DFT results

formula	system	method	remark	IR int. loss (normalized per cell, height-matched single line) [km/mol]
α-cristobalite SiO2(101) with 4.9 single silanols per nm²	loss peak (mostly the O-H stretch of hydrogen-bonded OH bonded to Si) in the infrared difference spectrum (after less before, reacting groups only, field normal to the surface, 20 cm-1 line width) of the step O-Hf(C5H5)(NMe2)2* → O-HfH(C5H5)(NMe2)* + MeN=CH2 (earlier: HfCp(NMe2)3 binds at O-H and loses NMe2 as HNMe2), 1.6 nm² cell	r2SCAN+rVV10	not checked against measurements; the product may have lower forms	860
(2×1)-reconstructed Si(001) with all other surface sites left bare	loss peak (mostly the Ge-H stretch of GeH bonded to three Si; the higher in wavenumber of 2 such) in the infrared difference spectrum (after less before, reacting groups only, field normal to the surface, 20 cm-1 line width) of the step H* + H* → H2(g) (at neighbouring atoms of two dimers in one row (Ge-H and Ge-H)), 2.4 nm² cell	r2SCAN+rVV10	not checked against measurements; this method's intensities are noisy on Si and Ge, and weak ones by twofold or more; the product may have lower forms	22